Calculated properties

* rhombohedral Hf8C5 (R-3m, rhombohedral): r2SCAN meta-GGA intermediate-to-maximum principal plasma frequency ratio 1, solar absorptance of a flat surface 51 %, visible light transmittance of a film 200 nm thick 0.00 %, plasmonic FOM (−Re ε/Im ε) at 555 nm 0.00, reflectivity at 555 nm 44 %, reflectance difference between polarizations at 555 nm 5 points
* tetragonal SrCa2LaIr (P4/mmm, tetragonal): r2SCAN meta-GGA intermediate-to-maximum principal plasma frequency ratio 1, solar absorptance of a flat surface 41 %, visible light transmittance of a film 10 nm thick 42 %, plasmonic FOM (−Re ε/Im ε) at 633 nm 0.47, reflectivity at 633 nm 58 %, reflectance difference between polarizations at 633 nm 14 points